Calculated properties

As1 In1 (F-43m), (110) APB, laterally displaced from the ideal structure by LDA on r²SCAN geometries (remark: not checked against measurements) -> fault energy 370 mJ/m²
As1 B1 (F-43m), (110) APB, translated parallel to the fault from the ideal position, compressed 3% perpendicular to it at constant stress, mechanical work included by LDA on r²SCAN geometries (remark: not checked against measurements) -> fault energy 302 mJ/m²
PbSe (Fm-3m), coherent twin boundary through the anions on (111) by DFT-r2SCAN (remark: not checked against measurements) -> fault energy 112 mJ/m²
Ge (Fd-3m), ISF lying in the (111) plane by DFT-r2SCAN -> fault energy 77.8 mJ/m², fault energy before relaxation 80.8 mJ/m²